| formula | case | method | remark | result |
|---|---|---|---|---|
| aqueous conversion of [Ce(C6H5O7)(H2O)6] (capped square antiprismatic, doublet, ligand bound by 1 alcohol OH and 2 carboxyl O, protonated at coordinated alcohol O) to [Ce(C6H5O7)(H2O)5] (dodecahedral, doublet, ligand bound by 3 carboxyl O, protonated at alcohol O) | balanced by liquid water; ligand, in any protonation state: citrate | LC-ωPBE-D3(BJ)/SMD//B3LYP-D4 with no outer waters | not checked against measurements | ΔG°(25 °C) -2.5 kJ mol⁻¹ |
| aqueous conversion of [CeCl(OH)(H2O)6]²⁺ (dodecahedral, singlet) to [CeCl(OH)(H2O)7]²⁺ (capped square antiprismatic, singlet) | balanced by liquid water | r2SCAN-D4/SMD//B3LYP-D4 with no outer waters | not checked against measurements | ΔG°(25 °C) 13.0 kJ mol⁻¹ |
| amorphous HfO2 with 6.7×10¹⁴ OH/cm² | reaction [C5H7O2]* + HfCp(NMe2)3 → NMe2* + [C5H7O2]Hf(C5H5)(NMe2)2* (HfCp(NMe2)3 = (cyclopentadienyl)tris(dimethylamido)hafnium) at a full inhibitor layer of acetylacetone (enol) (bound by Hacac + OH* → C5H7O2* + H2O; 3.3 per nm²), 1.19 nm² cell, gas at 10 Pa | transition-state theory on optB88-vdW//r2SCAN+rVV10 | not checked against measurements; a higher saddle may lie on the way; from a constrained structure, not a true saddle; one patch of a glass that a learned potential made; the product can fall back, so it assumes a further step that takes 1 s; with estimated vibrations | base-10 logarithm of the per-site net rate in s⁻¹ at 150 °C, assuming no competing reactions -22.7; base-10 logarithm of the per-site net rate in s⁻¹ at 250 °C, assuming no competing reactions -21.9; base-10 logarithm of the per-site net rate in s⁻¹ at 350 °C, assuming no competing reactions -21.7 |
| non-crystalline In-Ga oxide of metal composition In:Ga = 3:1 | Ga atom (bonded to 4 O; to 5 O without the defect; 3.27 Å from the defect) at an O vacancy holding one H (charge +1; as H on metal; the missing O was bonded to 4 In; nearest metals In at 2.1 Å, In at 2.2 Å, In at 2.3 Å, In at 3.0 Å and Ga at 3.3 Å) | r²SCAN | not checked against measurements; a learned potential made the glass; without the cell's charged background, about 0.2 eV higher per unit of positive charge; with the core hole its sign may differ | initial-state Ga 1s core-level binding energy shift relative to the Ga average in the defect-free film 0.11 eV; Ga 1s BE shift (initial state only, same atom, defective minus pristine) -0.11 eV |
| amorphous 2:1:2 indium-gallium-zinc oxide | O atom (bonded to 1 Ga and 3 Zn; 3.11 Å from the defect) at interstitial H (charge +1; as a hydroxyl; nearest metals Ga at 2.4 Å, In at 2.4 Å, In at 2.7 Å, Zn at 2.8 Å and Zn at 3.0 Å) | r²SCAN | such values missed their lab check; a learned potential made the glass | ¹⁷O quadrupolar coupling constant C_Q 1.62 MHz; EFG asymmetry parameter η 0.65 |
| bare (111)-oriented iridium surface | C atom (bonded to 2 H and O, and to Ir of the surface) of intact adsorbed HCHO, coverage 0.98 per nm² | PBEsol ΔSCF on r2SCAN+rVV10 geometries | not checked against measurements; at best metastable, as a reacted form is lower | C 1s binding energy plus the adsorbate-free surface's work function, minus the 1s binding energy of C bonded to 2 H and O in gaseous HCHO -4.49 eV |
| single W adatom on a free-standing pristine 1T-PtSe2 monolayer | at the transition state for passing through | r2SCAN+rVV10 | the spin state depends on the k-mesh | Hirshfeld magnetic moment of W 0.88 Bohr magnetons; M_tot 2 Bohr magnetons |
| post-reaction complex of the abstraction WBr5 + SiH3 → WBr4 + SiH3Br in the gas phase | triplet | ωB97M-V//ωB97X-D3(BJ) | not checked against measurements; strong spin-orbit coupling is left out | enthalpy minus the summed enthalpies of the isolated reactants, all at 298 K -249.6 kJ mol⁻¹ |